DFT results

PBE0@PBE gives the (010) surface of GeSi2N4 in P21/m (7.5 Å film) a calculated band gap of 2.94 eV.
PBEsol gives MgZn2Si3N6 in P31m a calculated band gap of 0.93 eV.